Task: estimate the r2SCAN ΔSCF on r2SCAN+rVV10 geometries result for an O atom (bonded to C and Ir; one of 3 alike) of intact adsorbed Ir(acac)3 on clean Ir(111) surface (surface coverage 0.63 nm⁻²) (remark: not checked against measurements).
Answer: initial-state part of the O 1s shift (relative to O bonded to C and Ir in gaseous Ir(acac)3, after adding the adsorbate-free surface's work function) 2.13 eV

Task: estimate the PBEsol ΔSCF on r2SCAN+rVV10 geometries result for a C atom (bonded to H and 2 C; C-C 1.36 to 1.49 Å) of intact adsorbed aniline on bare silicon (111) in the adatom and rest-atom (2×2) reconstruction (surface coverage 0.65 nm⁻²) (remark: not checked against measurements; the real surface's full reconstruction is left out).
Answer: core-level C 1s binding-energy shift (relative to C bonded to H and 2 C in gaseous aniline, 1.39 and 1.40 Å from its heavy neighbours) -1.50 eV